Computed values

formula; symmetry; case; functional; result; experimental value
cubic GaIrRuV; F-43m, No. 216; at a pressure of 4.5 GPa; v2-sregTM; "electronic density of states near the Fermi level (within about 0.2 eV) 0.717 states/eV per atom; Fermi velocity averaged over the Fermi surface 1.704 10⁵ m/s; DOS spin polarization near EF 94.30 %; largest local spin magnetic moment μ_spin 0.948 μ_B"; -
MnNi2Ga; P4/mmm; on the lattice of MnIr2Ga; BLYP; "electronic density of states near the Fermi level (within about 0.2 eV) 0.663 states/eV per atom; Fermi velocity averaged over the Fermi surface 3.624 10⁵ m/s; DOS spin polarization near EF -37.43 %; largest local spin magnetic moment μ_spin 3.617 μ_B"; MnNi2Ga (Fm-3m): ordered moment 2.27 μB (for Mn, 230 K, Mn on Mn site)
VAlC2; P3m1; -; PBEsol+SOC; electronic density of states near the Fermi level (within about 0.2 eV) 0.332 states/eV per atom; -
hexagonal Ga2Mg; P6/mmm, No. 191; -; PBEsol+SOC; "electronic density of states near the Fermi level (within about 0.2 eV) 0.305 states/eV per atom; Fermi velocity averaged over the Fermi surface 13.04 10⁵ m/s"; -
tetragonal AgPd2Hf; P4/mmm, No. 123; -; AM05; "electronic density of states near the Fermi level (within about 0.2 eV) 0.726 states/eV per atom; Fermi velocity averaged over the Fermi surface 4.006 10⁵ m/s"; -
tetragonal Rh3Ir; I4/mmm, No. 139; -; optB88-vdW; "electronic density of states near the Fermi level (within about 0.2 eV) 1.252 states/eV per atom; Fermi velocity averaged over the Fermi surface 4.795 10⁵ m/s"; -
cubic Al7Cu; Fm-3m, No. 225; -; DFT-LDA; electronic density of states near the Fermi level (within about 0.2 eV) 0.306 states/eV per atom; -
tetragonal MgAgCaSi2; I-4m2, No. 119; with the lattice vectors of CaAgZnSi2; HSE; electronic density of states near the Fermi level (within about 0.2 eV) 0.155 states/eV per atom; -
HfPdZn2; F-43m; -; DFT-LDA; "electronic density of states near the Fermi level (within about 0.2 eV) 0.386 states/eV per atom; Fermi velocity averaged over the Fermi surface 4.795 10⁵ m/s; Hill-averaged shear modulus GH 27.09 GPa; polycrystalline Young's modulus (Hill) 76.85 GPa; elastic stiffness coefficient c11 166.2 GPa; elastic stiffness coefficient c12 152.4 GPa"; -
hexagonal Al2PtSc6; P-62m, No. 189; with the lattice vectors of Hf6PtAl2; GGA-PBEsol; electronic density of states near the Fermi level (within about 0.2 eV) 1.424 states/eV per atom; -
LaRu; Pm-3m; on the lattice of YRu; GGA-PBEsol; "electronic density of states near the Fermi level (within about 0.2 eV) 0.773 states/eV per atom; Fermi velocity averaged over the Fermi surface 5.322 10⁵ m/s; orientationally averaged unscreened plasma frequency 5.877 eV; orientation-averaged ρλ product 8.326 10⁻¹⁶ Ω m²"; -
rhombohedral AlGaNAs; R3m, No. 160; -; r2SCAN+SOC; electronic density of states near the Fermi level (within about 0.2 eV) 0.096 states/eV per atom; -